First-principles data

formula & symmetry & case & functional & remark & surface formation energy [J m⁻²] \\
\hline
(010)-oriented orthorhombic Ti3IrO surface & Cmcm & - & r2SCAN & - & 2.00 \\
Au2Cd3 & R-3m & (10-10) surface & r2SCAN & - & 0.70 \\
(010)-oriented orthorhombic LaNi2PtB surface & Imma & non-spin-polarized & r2SCAN & - & 1.67 \\
(311)-oriented cubic Ni2TiSi surface & Fm-3m & non-spin-polarized & r2SCAN & - & 2.02 \\
(112)-oriented tetragonal AgHgF4 surface & I4/mcm & - & r2SCAN & - & 0.44 \\
(110)-oriented cubic BiPtSe surface & P213 & - & RPBE & - & 0.38 \\
(211)-oriented tetragonal Be15CdSn16P32 surface & P-4 & - & r2SCAN & may be polar & 1.03 \\
Y5Ge3C & P63/mcm & (11-20) surface & r2SCAN+rVV10 & - & 1.39 \\
(20-21)-oriented trigonal K3Bi2I6Br3 surface & P-3m1 & - & r2SCAN+rVV10 & perhaps lowered by a distortion & 0.15 \\
(210)-oriented orthorhombic YRhO3 surface & Pnma & - & r2SCAN+rVV10 & - & 2.31 \\
(100)-oriented cubic FePd6Au surface & Fm-3m & - & r2SCAN & - & 1.62 \\
(001)-oriented orthorhombic Lu3GeSe2 surface & Immm & - & r2SCAN+rVV10 & - & 1.07 \\
(10-17)-oriented rhombohedral Ca2AsI surface & R-3m & - & r2SCAN & - & 0.43 \\
(114)-oriented tetragonal BeCdSn2As4 surface & I-42m & - & r2SCAN+rVV10 & may be polar & 0.86 \\
(0001)-oriented rhombohedral Bi2Sb2S3 surface & R-3m & - & r2SCAN+rVV10 & - & 0.18 \\
(102)-oriented chalcopyrite CuInTe2 surface & - & - & r2SCAN & - & 0.38 \\